| formula | symmetry | case | method | closest H-Ni contact [angstrom] | off-centre distance of hydrogen from the closest ideal nickel site (vacated) [angstrom] |
|---|---|---|---|---|---|
| NiAl (nickel monoaluminide) | Pm-3m, No. 221 | bound H–vacancy pair, with the vacancy on the Ni site,, H next to 1 Ni | r2SCAN meta-GGA | 1.55 | 1.30 |